Computed values

compound; space group; method; formation energy from the elements [eV per atom]
WPt₃; No. 194; r2SCAN+rVV10; -0.22
Ba2CuAgO8; P1; MS0; -1.20